Calculated properties

compound & space group & system & method & remark & defect formation energy [eV] \\
\hline
2H-indium arsenide & - & neutral vacant indium site, As-rich environment, 36 atoms per supercell & SevenNet-0+D3(BJ) (machine-learned potential) & - & 1.31 \\
VNbC$_2$ & P$\bar{6}$m2 & neutral vacant vanadium site, 36-atom cell, μ$_i$ = μ$_i$(pure element) & DFT-PBEsol & - & 4.59 \\
CuAg7O4 & R-3m & neutral Ag vacancy (site 2 of 3), 24-atom cell, from the pure elements & DFT-PBE & - & 0.65 \\
TaNb$_2$C$_3$ & Immm & neutral tantalum-on-niobium antisite, 30-atom cell, μ$_i$ = μ$_i$(pure element) & DFT-PBE & - & -0.06 \\
RbCu$_4$S$_3$ & P4/mmm & neutral vacant rubidium site, 32-atom cell, μ$_i$ = μ$_i$(pure element) & TPSS & doubtful: it includes the strain energy of another functional's geometry & 2.22 \\
FePTe3 & - & neutral P vacancy in a sheet, 30-atom cell, from the pure elements & DFT-PBE & - & 0.36 \\
ordered Ge$_{0.25}$Si$_{0.75}$ & R3m & neutral silicon-on-germanium antisite (site 1 of 2), Si-rich environment, 32 atoms per supercell & PET-MAD-S 1.6 (machine-learned potential) & - & -0.01 \\
vanadium disilicide & P3$_1$12 & neutral vacant silicon site, Si-rich environment, 27 atoms per supercell & DFT-PBE & - & 2.26 \\
IrCu$_2$ & P$\bar{3}$m1 & neutral hydrogen interstitial, -1.5% biaxial strain in the (0001) plane (cubic {111}), 27-atom supercell, Cu-rich conditions & vdW-DF2 & doubtful: it includes the strain energy of another functional's geometry & 0.89 \\
ordered SnS$_{1.25}$Se$_{0.75}$ & Pm & neutral vacant selenium site (site 1 of 3), 24-atom cell, μ$_i$ = μ$_i$(pure element) & PBE+D3(BJ) & - & 1.39 \\
TiTaNbC$_3$ & Pm & neutral vacant carbon site (site 3 of 6), 24-atom cell, μ$_i$ = μ$_i$(pure element) & SevenNet-l3i5 (machine-learned potential) & - & 0.76 \\
wurtzite aluminum phosphide & - & neutral vacant aluminum site, P-rich environment, 48 atoms per supercell & SevenNet-l3i5 (machine-learned potential) & - & 2.46 \\
ordered W$_{0.5}$Mo$_{0.5}$Al$_5$ & P312 & neutral molybdenum-on-aluminum antisite (site 2 of 5), 48-atom cell, μ$_i$ = μ$_i$(pure element) & DFT-PBE & doubtful: it includes the strain energy of another functional's geometry & 0.51 \\
NaCl-type tin monoselenide & - & neutral hydrogen interstitial, Se-rich environment, 32 atoms per supercell & MACE-MPA-0 (machine-learned potential) & - & 1.05 \\
SrAu$_2$O$_4$ & I4$_1$/a & neutral vacant gold site, 28-atom cell, μ$_i$ = μ$_i$(pure element) & DFT (r2SCAN) & - & 4.60 \\
ferroelectric lithium tantalate & R3c & neutral vacant lithium site, 40-atom cell, μ$_i$ = μ$_i$(pure element) & MACE-MPA-0 (machine-learned potential) & - & 3.50 \\
sulvanite Cu3NbS4 & P-43m & neutral Cu vacancy, 32-atom cell, from the pure elements & optB88-vdW & - & 1.08 \\
ordered In$_{0.2}$Ga$_{0.8}$N & R3m & neutral vacant gallium site (site 4 of 4), 30-atom cell, μ$_i$ = μ$_i$(pure element) & RPBE & doubtful: it includes the strain energy of another functional's geometry & 6.51 \\
BaCaSb4 & Pm & neutral Sb vacancy (site 3 of 4), 24-atom cell, from the pure elements & DFT-PBEsol & - & 0.83 \\
NaMg4Sc & F-43m & neutral Sc-on-Na antisite, 24-atom cell, from the pure elements & PET-MAD-S 1.6 (machine-learned potential) & - & -0.85 \\
ordered Mg$_{0.5}$Zn$_{0.5}$O & Cm & neutral copper interstitial, 32-atom cell, μ$_i$ = μ$_i$(pure element) & MACE-MPA-0 (machine-learned potential) & - & 3.19 \\
delta-MoN & P63mc & neutral N vacancy (site 2 of 2), 32-atom cell, N-rich & PET-OMAD-S (machine-learned potential) & - & 2.21 \\
rock-salt CaSe & Fm-3m & neutral Se interstitial, 32-atom cell, Se-rich & SevenNet-l3i5 (machine-learned potential) & doubtful & 2.04 \\
Sn4S4Se3Te & P3m1 & neutral Se vacancy (site 2 of 3), 36-atom cell, from the pure elements & PET-OMAD-S (machine-learned potential) & doubtful: it includes the strain energy of another functional's geometry & 1.16 \\
SrIn$_2$P$_2$ & P6$_3$/mmc & neutral indium-on-strontium antisite, 30-atom cell, μ$_i$ = μ$_i$(pure element) & PET-OMat-S (machine-learned potential) & - & 2.79 \\
BaSrTi2O6 & R3m & neutral O vacancy (6-fold site), 30-atom cell, from the pure elements & RPBE & doubtful: it includes the strain energy of another functional's geometry & 5.07 \\
ordered In$_{0.5}$Al$_{0.5}$P & P$\bar{4}$m2 & neutral vacant indium site, 32-atom cell, μ$_i$ = μ$_i$(pure element) & DFT-PBEsol & - & 4.34 \\
arsenic selenide & - & neutral selenium-on-arsenic antisite (6-fold site) in a sheet, Se-rich environment, 30 atoms per supercell & DFT (LDA) & doubtful & 1.02 \\
SnGeSiN4 & Pm & neutral Sn vacancy (site 1 of 2), 28-atom cell, from the pure elements & DFT-PBE & - & 6.47 \\
ordered Ga$_{0.2}$Al$_{0.8}$P & I$\bar{4}$ & neutral vacant aluminum site, 30-atom cell, μ$_i$ = μ$_i$(pure element) & DFT-PBE & - & 5.07 \\
Ga2S2Te & I41md & neutral Ga-on-Te antisite, 30-atom cell, from the pure elements & PET-OMat-S+D3(BJ) (machine-learned potential) & - & 1.92 \\
wurtzite zinc sulphide & - & neutral vacant zinc site, Zn-rich environment, 36 atoms per supercell & DFT-PBE & doubtful: it includes the strain energy of another functional's geometry & 3.83 \\